Calculations on Mg3RhAu2 (space group P4/mmm) with r2SCAN meta-GGA yield a n(Rh 4d) per atom summed over filled states of 8.9, an occupied Rh 4d band center relative to the Fermi level of -1.97 eV, a n(Au 5d) per atom summed over filled states of 9.8 and an occupied Au 5d band center relative to the Fermi level of -5.07 eV. Calculations on RbLuMgSe3 (space group Cmcm) with HSE06 hybrid DFT yield a calculated direct band gap of 3.46 eV, a calculated band gap in the presence of spin-orbit coupling of 3.22 eV and a calculated lowest direct bandgap including spin-orbit interaction of 3.31 eV.